Calculations on Si2H6 on the Si0.5Ge0.5(100) surface bearing OH on Si and H on Ge of every dimer in the alternate-side configuration (adsorbed as the whole molecule, 0.82 per square nanometre) with r2SCAN+rVV10 (remark: one random arrangement of the alloy; at best metastable, as a reacted form is lower in r2SCAN+rVV10) yield a nearest nonbonded approach of adsorbate Si to surface O of 2.98 Å, a largest-magnitude change in Si-H bond length on adsorption (signed) of 0.011 Å and a maximum adsorption-induced Si–Si bond length change of 0.008 Å.